HSE06 with spin–orbit coupling run on Cu2SSeTeZr (C2/m, No. 12) finished: intrinsic Seebeck coefficient at 600 K = 295 μV K⁻¹, intrinsic Seebeck coefficient at 900 K = 216 μV K⁻¹
HSE06 with spin–orbit coupling run on Ba6BiP3 (P2_1/m, No. 11) finished: Seebeck coefficient S of the undoped material in its most conductive direction at 600 K = 283 μV K⁻¹, Seebeck coefficient S of the undoped material in its most conductive direction at 900 K = 275 μV K⁻¹, intrinsic thermopower along the second most conductive direction at 600 K = -682 μV K⁻¹, intrinsic thermopower along the second most conductive direction at 900 K = -527 μV K⁻¹, S (undoped, third-best conducting axis, 600 K) = -642 μV K⁻¹, S (undoped, third-best conducting axis, 900 K) = -492 μV K⁻¹
HSE06 with spin–orbit coupling run on STe (P1, No. 1) finished: intrinsic Seebeck coefficient at 600 K = 410 μV K⁻¹, intrinsic Seebeck coefficient at 900 K = 320 μV K⁻¹
HSE06 with spin–orbit coupling run on KSb2 (C2/m, No. 12) finished: Seebeck coefficient S of the undoped material in its most conductive direction at 600 K = -362 μV K⁻¹, Seebeck coefficient S of the undoped material in its most conductive direction at 900 K = -266 μV K⁻¹, intrinsic thermopower along the second most conductive direction at 600 K = -135 μV K⁻¹, intrinsic thermopower along the second most conductive direction at 900 K = -50 μV K⁻¹, S (undoped, third-best conducting axis, 600 K) = 153 μV K⁻¹, S (undoped, third-best conducting axis, 900 K) = 103 μV K⁻¹